First-principles data

Formula  Case  Method  Bond length from Pd to the ligand's amine N [Å]  Bond length from Pd to the ligand's carboxyl O [Å]  Bond length from Pd to hydroxide [Å]  Bond length from Pd to water [Å]
aqueous [Pd(C2H4NO2)(OH)(H2O)]  square planar, singlet, ligand bound by 1 amine N and 1 carboxyl O; ligand, in any protonation state: glycinate  B3LYP-D4/C-PCM with no outer waters  2.023  2.042  1.986  2.111